DFT results

[r2SCAN+rVV10] amorphous HfO2 with 6.7 F per nm², F atom (bonded to W, and to Hf of the surface; one of 3 alike) of intact adsorbed WF6, coverage 0.84 per nm² (remark: one small patch, and a learned potential made the glass; the surface is metastable, as it has a lower form; a bond of the surface opens): d(F–W) = 2.05 angstrom, F(adsorbate)-Hf(surface) bond distance = 2.19 angstrom, vertical distance above the highest heavy atom of the adsorbate-free surface = -1.7 angstrom
[r2SCAN+rVV10] amorphous Si3N4 surface bearing 4.3 F nm⁻² and 4.3 NH nm⁻², F atom (in F5W; bonded to W; one of 5 alike) of reacted WF6 (split into F5W (on N) and F (on Si)), at a coverage of 0.86/nm² (remark: one small patch, and a learned potential made the glass; the surface is metastable, as it has a lower form; other products may be lower): d(F–W) = 1.84 angstrom, vertical distance above the highest heavy atom of the adsorbate-free surface = 1.5 angstrom